Computed values

## tetragonal In$_2$Al$_8$N$_8$SbAs (P$\bar{4}$)
HSE06 hybrid DFT results
effective mass of electrons: 0.23 mₑ